Crystal & System & Method & Remark & Result \\
\hline
La,Sc-codoped polar orthorhombic (Pca2_1) Hf$_{0.5}$Zr$_{0.5}$O$_{2}$ with La on 3.12% and Sc on 3.12% of the cation sites and compensating vacancies on 1.56% of the O sites & stress-free, one quasi-random Hf15Zr15LaScO63 cell, single domain, axis 1 the long one and 3 along the polarization as counted from fluorite & DFT-PBEsol & not checked against measurements & piezoelectric constant e33 -1.43 C/m²; piezoelectric constant e31 -1.38 C/m²; piezoelectric constant e32 -1.67 C/m²; piezoelectric constant e15 -0.22 C/m²; piezoelectric constant e24 0.65 C/m² \\
cyclo[CH$_{2}$CH$_{2}$CH$_{2}$CH$_{2}$CHCH]* ⟶ cyclo[CH$_{2}$CH$_{2}$CH$_{2}$CHCHCH]* + H* on RuAl(100) with Al termination & - & RPBE//rev-vdW-DF2 & - & activation barrier from the adsorbed reactant 0.85 eV; energy of the transition state relative to the gas-phase reactant 0.90 eV \\
V_Zr center (V = vanadium) in free-standing monolayer ZrS$_{2}$ (1T polytype) & - & DFT-HSE06 & - & most stable charge with Fermi level in mid gap -1 e; highest stable charge 2 e; lowest stable charge -1 e \\
bilayer InSe (parallel, AbbA BccB → AbbA CaaC sliding) & at +2% biaxial strain, sites lettered from the bottom, anions in capitals & rev-vdW-DF2 & not checked against measurements; sensitive to the choice of valence shells & energy of a shear domain wall (Frenkel-Kontorova model) 0.654 eV/nm; energy of a tensile domain wall (Frenkel-Kontorova model) 1.054 eV/nm; width of a tensile domain wall (Frenkel-Kontorova model) 5.10 nm \\
CH$_{3}$CHC on Al-terminated Al$_{3}$Ta(110) & - & rev-vdW-DF2 & - & net Bader charge on the adsorbate -1.64 e; work function change on adsorption (one adsorbate per 1.4 nm²) -0.16 eV; highest harmonic wavenumber of the adsorbate 2999 cm-1 \\
B-doped wurtzite Al$_{0.67}$Sc$_{0.33}$N with B on 8.33% of cation sites & (0001) film at -2% biaxial strain, one quasi-random Al28Sc16B4N48 cell, lowest unconstrained path found for polarization reversal in 48 formula units & DFT-r2SCAN & not checked against measurements & switching barrier 47.7 meV per formula unit \\
P-4m2 phase of Si$_{3}$Ge with carbon substituted for 2.08% of its silicon atoms (7.5×10²⁰ dopants per cm³) & ordered alloy, periodic array of neutral dopants, site beside 4 Si, at the undoped r2SCAN lattice, site symmetry -42m, no spin-orbit coupling & HSE06 on r2SCAN geometries & not checked against measurements; another form is close in energy, and other methods may prefer it & dopant scattering potential for electrons (rms matrix element times cell volume, between states 0.57 Å⁻¹ apart and 0.21 eV from the band edge) 50 eV Å³ \\
amorphous Si$_{3}$N$_{4}$ with 4.3 NH$_{2}$ and 4.3 NH per 100 Å² of surface & reaction N-H* + MoCp2H2 → N-MoH(C5H5)2* + H2 (MoCp2H2 = bis(cyclopentadienyl)dihydridomolybdenum) at a full inhibitor layer of acetylacetone (enol) (bound by Hacac + NH2* → C5H7O2* + NH3; 3.4 per nm²), less one molecule per cell,, 1.16 nm² cell, gas at 10 Pa & transition-state theory on rev-vdW-DF2//r2SCAN+rVV10 & not checked against measurements; a spectator ligand has slipped on or left its metal; an unconfirmed saddle; its edge-sharing tetrahedra may be unusually reactive; one patch of a glass that a learned potential made; the slab has a lower form; with estimated vibrations & log10 of the rate constant of the reaction from the adsorbed state in s⁻¹ (250 °C) -19.4 \\